Computed values

Q: What does HSE06 give for an N dangling bond (backed by two Si) near the interface of SiO2 on Si3N4 (2.9 Å into the amorphous Si3N4 from interface 2) (remark: one site in one model; shallow levels aren't counted)?
A: The stable charge with the Fermi level at the VBM of amorphous Si3N4 is 0.00 e and the stable charge with the Fermi level at the CBM of amorphous Si3N4 is -1 e.